| crystal | symmetry | method | result |
|---|---|---|---|
| GaAuCuSc | F-43m | r²SCAN | mean net atomic charge of Sc from Bader analysis 1.59 e; mean net atomic charge of Cu from Bader analysis -0.38 e; mean net atomic charge of Au from Bader analysis -1.32 e; mean net atomic charge of Ga from Bader analysis 0.12 e |
| PuIn2NaBr6 | R3 | r²SCAN+U | mean net atomic charge of Na from Bader analysis 0.88 e; mean net atomic charge of In from Bader analysis 0.76 e; mean net atomic charge of Pu from Bader analysis 1.95 e; mean net atomic charge of Br from Bader analysis -0.72 e |
| Ni2SmAs2 | P4/nmm | r²SCAN | mean net atomic charge of Sm from Bader analysis 1.62 e; mean net atomic charge of Ni from Bader analysis -0.18 e; mean net atomic charge of As from Bader analysis -0.64 e |
| TiFeF6 | Immm | r²SCAN+U | mean net atomic charge of Fe from Bader analysis 1.69 e; mean net atomic charge of Ti from Bader analysis 2.60 e; mean net atomic charge of F from Bader analysis -0.72 e |
| Ga2Au2AgY | P-3m1 | r²SCAN | mean net atomic charge of Y from Bader analysis 1.81 e; mean net atomic charge of Ag from Bader analysis -0.02 e; mean net atomic charge of Au from Bader analysis -1.19 e; mean net atomic charge of Ga from Bader analysis 0.29 e |
| Cu2O | I41/amd | r²SCAN | mean net atomic charge of Cu from Bader analysis 0.57 e; mean net atomic charge of O from Bader analysis -1.15 e |
| Ir2Sr2Ge | C2/c | r²SCAN | mean net atomic charge of Sr from Bader analysis 1.32 e; mean net atomic charge of Ir from Bader analysis -1.28 e; mean net atomic charge of Ge from Bader analysis -0.08 e |
| Ir2Y2La3 | C2/m | r²SCAN | mean net atomic charge of La from Bader analysis 0.92 e; mean net atomic charge of Y from Bader analysis 1.16 e; mean net atomic charge of Ir from Bader analysis -2.53 e |